Crystal	Method	Remark	Result
the reaction MoO2F* → MoOF* + O* on Mo(110)	rev-vdW-DF2	-	Mo-O bond length in the transition state (breaking bond) 2.97 Å; imaginary frequency of the transition state (magnitude, rigid slab) 163 cm^-1; net charge on the adsorbate at the saddle point (Bader partitioning) -1.93 e; zero-point vibrational energy correction to the forward reaction barrier -0.01 eV
MoOBr2* → MoBr2* + O* on the Si-terminated (10-11) surface of hexagonal MoSi2	rev-vdW-DF2	-	Mo-O bond length in the transition state (breaking bond) 2.82 Å; imaginary frequency of the transition state (magnitude, rigid slab) 127 cm^-1; net charge on the adsorbate at the saddle point (Bader partitioning) -1.88 e; zero-point vibrational energy correction to the forward reaction barrier -0.02 eV
formation of Mo(NH2)* and H2O* from Mo(NH2)(OH)* and H* on the (001) facet of β-Mo2N terminated by both molybdenum and nitrogen	rev-vdW-DF2	a much lower path may exist	Mo-O bond length in the transition state (breaking bond) 3.30 Å; length of the forming O-H bond in the transition state 1.36 Å; imaginary frequency of the transition state (magnitude, rigid slab) 1288 cm^-1; net charge on the adsorbate at the saddle point (Bader partitioning) -0.46 e; zero-point vibrational energy correction to the forward reaction barrier -0.03 eV
MoO2I2* → MoOI2* + O* on the Si-terminated Mo3Si(110) surface	rev-vdW-DF2	it probably has a faster way to split	Mo-O bond length in the transition state (breaking bond) 2.68 Å; imaginary frequency of the transition state (magnitude, rigid slab) 214 cm^-1; net charge on the adsorbate at the saddle point (Bader partitioning) -2.68 e; zero-point vibrational energy correction to the forward reaction barrier -0.03 eV